Computed values

When cubic Ni2SnV (space group Fm-3m) (on the lattice of NbNi2Sn) is calculated with HSE06 hybrid DFT (remark: without LO-TO splitting), the highest zone-center phonon frequency is 209 cm⁻¹.

When Sn2SiGe2 (space group R3m) (at 4 GPa) is calculated with HSE06 hybrid DFT, the volume is 25 Å³ per atom.

We ran HSE06 hybrid DFT on rhombohedral Cd3Mg2S5 (space group R3m) (+1.5% biaxial strain in the (0001) plane, other dimensions held) and found that its calculated smallest direct gap is 2.631 eV.

When CaMg2NSb (space group P4/mmm) is calculated with r2SCAN meta-GGA, the hole mass (harmonic mean over directions) is 0.135 m_e and the median energy of the optical transitions is 3.382 eV.